Computed values

InZnPSe [R3m, No. 160] by MACE-MPA-0+D3(BJ) (machine-learned potential) (remark: without LO-TO splitting) → highest Γ-point phonon frequency 331 1/cm
NbZrO4 [Pmmm, No. 47] by SevenNet-0 (machine-learned potential) → G_VRH 58.37 GPa, VRH Young's modulus 159.6 GPa, Poisson's ratio (Voigt–Reuss–Hill average) 0.367, polycrystalline longitudinal elastic wave velocity v_l 7.200 km/s, transverse sound velocity v_t of the polycrystalline aggregate 3.302 km/s, Debye temperature derived from elastic moduli 473.3 K
Ru4Zr3Ge4 [Immm, No. 71] by PET-OMAD-S (machine-learned potential) (remark: without LO-TO splitting) → highest Γ-point phonon frequency 303 1/cm
Au3CuRb4O8 [Cm, No. 8], external pressure of 2 GPa by r²SCAN (remark: doubtful) → hole conductivity effective mass (directional harmonic mean) 2.427 mₑ
SnNiY2O6 [P4/mmm, No. 123] by revTPSS → theoretical E_gap 0.0 eV
LaPd2P [Cmmm] by PBEsol → volume per atom 19 Å³/atom
Ga2AsBi [I-42d], at 4.5 GPa by HSE06 → volume per atom 25 Å³/atom
C2I4O2Pt2 [C2/c, No. 15], external pressure of 1 GPa by rev-vdW-DF2 → volume per atom 27 Å³/atom
NiCoCl6 [R3m, No. 160] by r2SCAN+rVV10 → net magnetization 0.1 μ_B/atom
L12 AgCu3 [Pm-3m] by WC → E_form 0.1 eV/atom
ZrTiO4 [Pmmm], +2.4% uniaxial strain along [010], other dimensions held by r²SCAN → mean NN distance 2.025 Å, shortest O–neighbor distance in the first coordination shell 2.008 Å, maximum first-shell O–neighbour separation r_max 2.165 Å
Te2Se [P63mc], -1.5% uniaxial strain along [0001] by TASK (remark: doubtful) → hole conductivity effective mass (directional harmonic mean) 0.312 mₑ
MgCd6Te7 [R3m], on the lattice of MgZn6Te7 by B1WC → theoretical smallest direct gap 2.226 eV
Cd2SnSiAs2Sb2 [P1] by r²SCAN (remark: doubtful: the gap is so narrow that the bands may be inverted) → average electron effective mass 0.03 mₑ
GeC [P3m1] by r2SCAN+rVV10 → volume per atom 13 Å³/atom
Cr5MgS8 [F-43m, No. 216] by MACE-MPA-0 (machine-learned potential) → min. optical phonon freq. at Γ (imag. as negative) 106.3 1/cm